DFT results

Formula; Symmetry; System; Method; Remark; First (lowest) phonon-scattering resonance frequency, from phase shifts, whether sharp or broad [THz]
beta-Ga2O3; C2/m; Gd on Ga's site, octahedral Ga site, neutral; r2SCAN + T-matrix; not checked against measurements; 1.9
rutile GeO2; P42/mnm; interstitial Mg, charge +2; r2SCAN + T-matrix; "not checked against measurements; the defect's scattering is probably a little low; a charged defect's resonance can depend on the cell's size"; 3.8
bixbyite indium(III) oxide; -; vacancy on O's site, charge +2; HSE06 (partly with r2SCAN force constants) + T-matrix; "not checked against measurements; the defect's scattering is probably a little low; a charged defect's resonance can depend on the cell's size; the change in the bonds probably reaches beyond the atoms calculated; a lower structure may have been missed; this charge state may not be the stable one"; 3.2
wurtzite aluminum nitride; P6₃mc; Sc atom occupying an Al lattice site (ScAl), neutral; r2SCAN + T-matrix; not checked against measurements; 5.5